Simulation summary

With r2SCAN, we obtain for tetragonal La2FeIr3P4 [No. 115] a per-atom electron population of the occupied La(5d) states of 2.3, a La 5d-band center vs. EF (occupied states) of -3.30 eV, a per-atom electron population of the occupied La(4f) states of 0.2, a La 4f-band center vs. EF (occupied states) of -2.13 eV, a per-atom electron population of the occupied Fe(3d) states of 6.7 and a Fe 3d-band center vs. EF (occupied states) of -2.76 eV.

Calculations on monoclinic RuBi4Br2 [No. 12] with r2SCAN+rVV10 yield a ⟨q_Bader⟩(Ru) of -0.58 e, a ⟨q_Bader⟩(Bi) of 0.45 e and a ⟨q_Bader⟩(Br) of -0.61 e.

With r2SCAN, we obtain for Rh7SnBi2Te2 [C2/m] a L* (CIELAB colour) of 83, a CIE a* of 1, a b* value of 1 and a chroma (C*ab) of 2.

Calculations on tetragonal Pd5Zn4In [No. 123] with r2SCAN yield an absorption cross section per particle volume (C_abs/V) for a small sphere immersed in water, 400 to 700 nm of 31 μm²/μm³ and an absorption cross section per particle volume (C_abs/V) for a small sphere immersed in water, 700 to 1350 nm of 3.5 μm²/μm³.

Calculations on hexagonal SrIr6Ge3Si [No. 187] with r2SCAN yield a L* (CIELAB colour) of 76, a CIE a* of -1, a b* value of 4 and a chroma (C*ab) of 4.

With r2SCAN+SOC, we obtain for Na2BCl5 [Cm] an Eg (r2SCAN+SOC) of 4.64 eV.

With r2SCAN, we obtain for Mg2GaGe [P21/m] a per-atom electron population of the occupied Ge(4p) states of 3.7 and a Ge 4p-band center vs. EF (occupied states) of -3.33 eV.

With r2SCAN+U+rVV10, we obtain for monoclinic BaPb2MnCl8 [No. 10] a me*[010] of 0.41 mₑ, an effective electron mass at 13° to the c direction of 1.0 mₑ and a conduction-band effective mass 13° off the bc-plane normal of 4.9 mₑ.

Calculations on trigonal RbCuGa2Br8 [No. 147] with r2SCAN+rVV10 shifted to the HSE06 gap yield a threshold energy for direct absorption of 1 per micrometer of 3.61 eV, a calculated absorption onset relative to the band gap of 0.49 eV, a threshold energy for direct absorption of 10 per micrometer of 3.91 eV, a direct absorption coefficient at 589 nm of 0.00 per μm and a η_max of an ideal 0.5 μm thick solar cell (direct transitions only) of 1.2 %.

With r2SCAN, we obtain for Ba(OH)Br [Pnma] a me* of 0.40 mₑ.

With r2SCAN, we obtain for monoclinic Sc4Ni2In5 [No. 10] a second-order elastic constant C46 of 1.3 GPa.

With r2SCAN, we obtain for tetragonal Na6HfO5 [No. 107] a convex hull distance ΔE_hull of 15 meV/atom, a cohesive energy of 4.34 eV per atom, a crystal density of 4.18 g/cm³ and a formation energy per atom including spin-orbit coupling of -2.087 eV per atom.